Simulation summary

Calculations on LiCaGa4 (P-6m2, no. 187) with DFT (r2SCAN) yield an absorption cross section per unit volume of a small sphere in water from 400 to 700 nm of 11 μm²/μm³ and an absorption cross section per unit volume of a small sphere in water from 700 to 1350 nm of 4.7 μm²/μm³.